First-principles data

Task: estimate the RPBE on rescaled r²SCAN geometries result for an excess fluorine atom in a-Ti35Si22N43 (in one cell, at the most stable site, with nearby atoms Ti 1.99, Ti 2.10, N 2.69 Å away, without zero-point energy) (remark: not checked against measurements; a learned potential made the glass).
Answer: energy of solution per solute atom at the most favorable site with respect to gas-phase F2 -4.09 eV